* cubic ZrO2 [Fm-3m, No. 225]: LDA computed VBM–CBM gap 3.26 eV [measured: band gap 5.8 eV (cubic fluorite, indirect)]
* ZrSi3O8 [C2], +3% shear strain between [010] and [100]: HSE06@PBE computed VBM–CBM gap 6.91 eV